Computed values

According to r2SCAN, In at the Σ17 (530)[001] symmetrical tilt grain boundary in body-centred cubic Mo (solute on the Mo site 3.0 Å away from the interface plane, boundary area of 0.87 nm² per solute atom) (remark: this method missed its lab check) has an energy of the segregated solute minus that of the solute on a substitutional site in bulk Mo of -0.66 eV. At the RPBE level, In at the Mo(110)/TiN(111) coincidence interface with Ti-terminated TiN (interfacial solute density of one atom per 0.98 nm², 14:13 surface cells in coincidence at 0.8°, TiN side strained by 0.2% and -2.7%) (remark: not checked against measurements; an idealized interface, with no sites tried inside the TiN) shows a min E$_{seg}$ vs. substitutional solute in bulk Mo (E$_{seg}$ < 0: segregation favored) of -0.58 eV.